{"formula": "SnSi2", "sg": "Imma", "case": "at 3 GPa", "xc": "PET-OMat-S (machine-learned potential)", "volume [Å³ per atom]": 23.7}
{"formula": "rock-salt YSe", "sg": "No. 225", "xc": "r2SCAN", "calculated band gap [eV]": 0.00, "experiment": "band gap 0 eV (a metal, no gap)"}
{"formula": "CdSiN₂", "sg": "No. 156", "case": "using the ZnSiN₂ cell parameters", "xc": "HSEsol", "calculated band gap [eV]": 1.26}
{"formula": "ordered Ge₀.₂₅Si₀.₇₅", "sg": "No. 115", "xc": "r2SCAN", "lowest optical phonon at the zone centre (negative if imaginary) [cm⁻¹]": 132.4}
{"formula": "MoVTaSi₆", "sg": "No. 3", "xc": "PET-MAD-S 1.6 (machine-learned potential)", "volume [Å³ per atom]": 13.3}
{"formula": "Sn₄Ag₃Au", "sg": "No. 10", "case": "using the AuCu₃Sn₄ cell parameters", "xc": "PBEsol", "mean distance to the nearest neighbour [Å]": 2.638, "mean distance from the Ag site to its 8 nearest neighbours [Å]": 2.687}
{"formula": "Sn₂GeSi₄", "sg": "No. 160", "case": "ε_biax = +1% in the (0001) plane, all other strains zero", "xc": "PBE", "density of states within about 0.4 eV of the Fermi level [states/eV per atom]": 0.134, "energy relative to the unstrained cell [meV/atom]": 2.117, "mean in-plane stress, positive in tension [GPa]": 1.431}
{"formula": "ZnSnPBi", "sg": "No. 24", "xc": "PBEsol", "remark": "doubtful", "shear modulus (Hill average) [GPa]": 21.64, "Young's modulus (Hill average) [GPa]": 57.07, "Poisson's ratio (Hill average)": 0.319, "longitudinal speed of sound in a polycrystal [km/s]": 3.569, "transverse speed of sound in a polycrystal [km/s]": 1.840, "elastic Debye temperature [K]": 203.1}